| compound | space group | case | method | result |
|---|---|---|---|---|
| Co4SiGe3 | Pm | - | PET-OMat-S (machine-learned potential) | shear modulus (Hill average) 57.98 GPa; Young's modulus (Hill average) 154.9 GPa; Poisson's ratio (Hill average) 0.336; longitudinal speed of sound in a polycrystal 5.505 km/s; transverse speed of sound in a polycrystal 2.735 km/s; elastic Debye temperature 389.6 K |
| CuBiAsCl | R3m | at 4 GPa | PBE+D3(BJ) | change in volume -8.717 % |
| Ti4C3N | R-3m | - | DFT-PBEsol | density 5.138 g/cm³; mean distance to the nearest neighbour 2.122 Å; lattice constant a 3.023 Å; lattice constant c 29.59 Å; mean distance from the Ti site to its 6 nearest neighbours 2.137 Å |
| SnSi3CGe3 | Cm | (001) in-plane biaxial strain of -2.25% | MACE-MPA-0 (machine-learned potential) | energy relative to the unstrained cell 5.245 meV/atom; mean in-plane stress, positive in tension -1.981 GPa |